Computed values

compound & space group & system & functional & remark & result \\
\hline
NiSeTe & P2$_{1}$3, #198 & - & PBEsol+DMFT & - & computed E$_{g}$ 0.00 eV \\
Sb$_{2}$Se$_{2}$Te & R$\bar{3}$m, #166 & +2% [11$\bar{2}$0] uniaxial strain & HSE06+D3 & - & computed direct band gap 0.827 eV; E(ε) − E(0) 2.407 meV per atom; σ$_{uniaxial}$ (tensile > 0) 1.246 GPa \\
GeSn$_{3}$S$_{7}$Se & R3m, #160 & - & DFT-PBEsol & doubtful & direction-averaged hole mass m$_{h}$ (harmonic mean) 0.731 m_0 \\
Ba3SrGe2O8 & Amm2 & +3% shear strain between [100] and [010] & DFT-PBEsol & doubtful & direction-averaged hole mass m$_{h}$ (harmonic mean) 1.742 m_0 \\
CaB$_{2}$S$_{4}$ & I4/m, #87 & - & r²SCANh & - & computed E$_{g}$ 3.81 eV \\
Hf5S2Se6Te2 & P3m1 & - & v2-sregTM & - & electronic density of states near the Fermi level (within about 0.4 eV) 0.201 states/eV per atom \\
C$_{6}$H$_{8}$N$_{2}$O$_{2}$ & P2$_{1}$/c, #14 & pressurized to 8 GPa & MACE-MPA-0+D3(BJ) (machine-learned potential) & without LO-TO splitting & highest optical phonon frequency at Γ 3133 cm-1 \\
Pt$_{2}$Ti$_{2}$Se$_{5}$Te$_{3}$ & P3m1, #156 & - & r²SCAN+D3(BJ) & doubtful: it includes the strain energy of another functional's geometry & E$_{f}$ -0.77 eV/atom \\